Computed values

At the DFT (PBE) level, the (010) CoNiSi₂ surface (Pmc2₁) (17.2 Å thick layer) shows a density of states within about 0.2 eV of the Fermi level of 0.417 states/eV per atom.